{"compound": "AlH2(1,1,1,5,5,5-hexafluoro-2,4-pentanedionate) on the Ru(0001) surface", "system": "hfac: hexafluoroacetylacetonate", "method": "r2SCAN+rVV10//rev-vdW-DF2", "remark": "the same calculation in rev-vdW-DF2 missed its lab check on binding energies; some starts fell apart, so it may be short-lived", "harmonic free energy of adsorption at 10 Pa (200 °C) [eV]": -3.08, "harmonic free energy of adsorption at 10 Pa (300 °C) [eV]": -2.77, "harmonic free energy of adsorption at 10 Pa (400 °C) [eV]": -2.46}
{"compound": "C2H2 adsorbed on Mo(110)", "method": "optB88-vdW//rev-vdW-DF2", "remark": "the same calculation in rev-vdW-DF2 missed its lab check on binding energies", "harmonic free energy of adsorption at 10 Pa (200 °C) [eV]": -2.73, "harmonic free energy of adsorption at 10 Pa (300 °C) [eV]": -2.47, "harmonic free energy of adsorption at 10 Pa (400 °C) [eV]": -2.21}
{"compound": "Si-terminated MoSi2(10-11) slab (hexagonal bulk structure) with MoO2I adsorbed", "method": "RPBE//rev-vdW-DF2", "remark": "the same calculation in rev-vdW-DF2 missed its lab check on binding energies", "harmonic free energy of adsorption at 10 Pa (200 °C) [eV]": -1.77, "harmonic free energy of adsorption at 10 Pa (300 °C) [eV]": -1.46, "harmonic free energy of adsorption at 10 Pa (400 °C) [eV]": -1.15}